DFT results

Crystal  Space group  System  Method  Remark  E_form [eV per atom]
Mo2S3Se  Pm, monoclinic  2D form, 1 layer  LDA  doubtful: it includes the strain energy of another functional's geometry  -1.0